First-principles data

one Ga atom on a free-standing octahedral (1T) HfS2 monolayer missing one S atom from the upper face and a nearest S atom from the lower face, at its deepest site by r2SCAN+rVV10 (remark: the spin state depends on the k-mesh) → atomic moment of gallium by Hirshfeld analysis 0.01 Bohr magnetons, total magnetic moment 1 Bohr magnetons